First-principles data

We ran LAK + Landauer transport on the Σ5 (670)/(9-20)[001] asymmetric tilt grain boundary in fcc Ir (remark: the same calculation in r2SCAN missed its lab check) and found that its areal resistance is 0.674 fΩ m², its mean electron reflectivity seen from the (670) grain is 57.2 %, its mean electron reflectivity seen from the (9-20) grain is 57.6 % and its ballistic Landauer conductance per unit area is 0.8513 ×10¹⁵ S/m².
When the transition state in the aqueous cleavage of the Ge-O bond of Ge(GeH3)3-OH (a cluster model of germanium) by HF (3 further explicit waters, etchant at 1 mol/L, direct path with no adduct; at this point: Ge-F forms, Ge-O breaks and 4 H transfers) is calculated with ωB97M-V/SMD//B3LYP-D4, the Wiberg bond index of the Ge–O bond to the leaving group is 0.52, the intrinsic atomic orbital partial charge on the central germanium atom is 0.46 e, the IAO-derived partial atomic charge on the O being displaced is -0.87 e and the Wiberg index for the partially formed Ge-F bond is 0.20.
We ran r2SCAN + a Boltzmann size-effect model on V3B2 (P4/mbm, tetragonal) ((101) single crystal, in-plane transport perpendicular to [010], fully diffuse surface scattering (p = 0)) (remark: not checked against measurements; its bulk resistivity comes from a calculation that missed its lab check) and found that its line resistivity at 295 K (5 nm CD, aspect ratio 1) is 43.1 micro-ohm cm, its line resistivity at 295 K (10 nm CD, aspect ratio 1) is 26.9 micro-ohm cm and its line resistivity at 295 K (20 nm CD, aspect ratio 1) is 18.6 micro-ohm cm.
We ran LDA on PBEsol geometries on O atoms randomly occupying interstitial sites in PtSi (Pnma, orthorhombic) (12.0 for every 100 atomic sites of the perfect crystal) (remark: the perfect host distorts too; the lattice partly rebuilt itself on relaxing; a cell changed shape, which a film might not allow; not fully relaxed) and found that its DOS at E_F is 0.25 states/(eV atom).
When scission of surface-bound CCN into surface-bound CN and a carbon adatom on the Al termination of Al3Ti(110) is calculated with rev-vdW-DF2 (remark: not checked against measurements), the ΔE_rxn (species adsorbed separately) is 1.23 eV.
We ran PBEsol on rescaled r2SCAN geometries (VASP) on substitutional Si on the C site at the (4,4) quadruple Shockley stacking fault on the (0001) plane in SiC (P6_3mc, hexagonal) (4H, Zhdanov notation read toward the Si face, charge state 0, relative to the same defect on the bulk cubic site) (remark: not checked against measurements) and found that its site energy at 0.9 Å from the fault center toward the cation face (hexagonal stacking) is 0.030 eV and its segregation energy E_seg (negative if favorable) in locally cubic stacking, 1.6 Å from the fault center on the anion-face side is 0.008 eV.
When the reaction Mo(CO)6 → Mo(CO)5* + CO at a full inhibitor layer of methanesulfonic acid (bound by MeSO3H + OH* → CH3SO3* + H2O; 3.4 per nm²), less one molecule per cell, on a-SiO2 slab with 4.1 surface OH per nm² (1.45 nm² surface unit cell, gas-phase pressure of 10 Pa) is calculated with transition-state theory on rev-vdW-DF2//r2SCAN+rVV10 (remark: not checked against measurements; one patch of a glass that a learned potential made; the slab has a lower form; with estimated vibrations), the Arrhenius activation energy at 250 °C, relative to the adsorbed state is 1.50 eV, the log k (base 10, k in s⁻¹) for the surface reaction from the adsorbed state at 250 °C is -1.4, the log10 of the rate constant of the reverse reaction in s⁻¹ at 250 °C is 12.2, the Arrhenius activation energy for desorption of the gaseous product at 250 °C is 0.12 eV, the log10 k_des (k_des in s⁻¹) for the gaseous product at 250 °C is 12.3 and the log10 of the fraction of impinging molecules that react at 250 °C is -11.6.
When Ga-doped 3C-SiC (F-43m) with 3.7% of the C sites substituted (1.8×10²¹ cm⁻³) (periodic neutral impurities, r2SCAN lattice of the undoped host, spin-orbit coupling neglected) is calculated with HSE06 on r2SCAN geometries (remark: not checked against measurements), the theoretical bandgap of the undoped material is 2.224 eV.